Simulation summary

Mo2As3 (space group C2/m) was studied in r2SCAN, where its magnetic moment equals 0.0 μB/atom.
LiMgIn (space group P63/mmc) was studied in r2SCAN, where its density equals 3.99 g/cm³, its energy above competing phases equals 19 meV/atom, its cohesive energy equals 2.15 eV/atom and its states at Fermi level equals 0.31 per eV per atom.
Fe3Pd5 (space group Cmmm) was studied in r2SCAN, where its bulk modulus equals 180 GPa.
Sr6YSc(BO3)6 (space group R-3) was studied in r2SCAN, where its magnetic moment equals 0.0 μB/atom.
In experiments on SnS2 (P-3m1), the density is 4.5 g/cm³ (288 to 298 K) and the cohesive energy is 3.49 eV per atom (heats of formation). SnS2 (tin disulfide) (space group Fd-3m) was studied in r2SCAN+rVV10, where its density equals 4.36 g/cm³, its energy above competing phases equals -84 meV/atom and its cohesive energy equals 3.73 eV/atom.
Within r2SCAN+rVV10, Cd2TeS (space group P-4m2) is found to have a shear modulus of 14 GPa and a Young's modulus of 39 GPa.
Sc3InS6 (space group C2/c) (temperature: 600, bands: hse06, carriers: holes, doping: 19) was studied in r2SCAN's bands fitted to HSE06's (with spin-orbit coupling), where its band gap of the bands used, in HSE06 with spin-orbit coupling equals 2.19 eV.
MgHgCd2Se4 (space group I-42m) (temperature: 300) was studied in PBEsol, where its lattice thermal conductivity along c at 300 K by the Boltzmann equation in PBEsol equals 1.76 W/(m K).
Within r2SCAN, CaTaB4 (space group Pbam) is found to have a density of 6.62 g/cm³, an energy above competing phases of 171 meV/atom, a cohesive energy of 6.22 eV/atom and a states at Fermi level of 0.31 per eV per atom.
Zr10NiSnSb4 (space group I422) was studied in Ziman's formula (on r2SCAN's electron-phonon coupling, with PBEsol's spin-orbit correction), where its rise of the phonon-limited resistivity with temperature at 300 K in r2SCAN, with any correction for spin-orbit coupling equals 0.356 % per K.
Within an optimally tuned hybrid with spin-orbit coupling, CdCN2 (cadmium cyanamide) (space group R-3m) is found to have a calculated band gap of 4.4 eV.
LiSbS (space group P4/nmm) was studied in HSE06+D3, where its magnetic moment equals 0.0 μB/atom.
sulvanite-type copper tantalum telluride was studied in Boltzmann equation in r2SCAN, where its share of the lattice thermal conductivity that is tunnelling between modes at 300 K by the Boltzmann equation in r2SCAN equals 0.99 %, its ratio of the best direction's lattice thermal conductivity to the worst's at 300 K by the Boltzmann equation in r2SCAN equals 1.00, its lattice thermal conductivity in its worst direction at 300 K by the Boltzmann equation in r2SCAN equals 4.37 W/(m K), its mean width of the phonons, as a share of their frequency, at 300 K by the Boltzmann equation in r2SCAN equals 1.27 % and its mean lattice thermal conductivity in r2SCAN at 300 K equals 4.37 W/(m K).
Within r2SCAN+rVV10, ZnSiSb2 (space group I-42d) is found to have a density of 5.16 g/cm³, an energy above competing phases of 40 meV/atom and a cohesive energy of 3.02 eV/atom.
Within r2SCAN, a (104)-oriented LuZrGe4 surface (space group Amm2) is found to have a surface energy of 1.3 J/m2.
LiPd2Ag3 (space group P4/mmm) was studied in r2SCAN+rVV10, where its formation energy equals -0.1 eV/atom.
monoclinic yttrium niobate (temperature: 300, grain: 20) was studied in HSE06, where its lattice thermal conductivity in its best direction at 300 K by the Boltzmann equation in HSE06 equals 5.22 W/(m K), its mean lattice thermal conductivity with one isotope of each element at 300 K by the Boltzmann equation in HSE06 equals 4.71 W/(m K), its share of the heat-carrying phonons' scattering that is by four-phonon collisions at 300 K by the Boltzmann equation in HSE06 equals 8.0 %, its free path beyond which half of the heat is carried at 300 K by the Boltzmann equation in HSE06 equals 13.0 nm, its lattice thermal conductivity along a at 300 K by the Boltzmann equation in HSE06 equals 5.18 W/(m K) and its lattice thermal conductivity along b at 300 K by the Boltzmann equation in HSE06 equals 3.73 W/(m K).
chalcopyrite copper gallium telluride (space group I-42d) was studied in an optimally tuned hybrid (PBE-based), where its tuned share of exact exchange at short range equals 27.4 % and its spread of the Wannier function that it's tuned on equals 6.82 Å².
a (210)-oriented Mo2MnB2 surface (space group P4/mbm) was studied in r2SCAN, where its surface energy equals 3.2 J/m2.
beta-diplatinum silicide was studied in r2SCAN, where its magnetic moment equals 0.0 μB/atom.
Within r2SCAN, Y5Mg4Ru4 (space group I4/m) is found to have a density of 5.67 g/cm³, an energy above competing phases of 45 meV/atom, a cohesive energy of 4.26 eV/atom and a states at Fermi level of 0.40 per eV per atom.
NaBa4Cd3 (space group Pmmm) was studied in r2SCAN, where its volume equals 40 Å³/atom.
fluorite-type AuGa2 was studied in r2SCAN, where its bulk modulus equals 88 GPa.
a (110)-oriented Sc2SbS surface (space group Pnma) was studied in r2SCAN, where its work function equals 3.0 eV.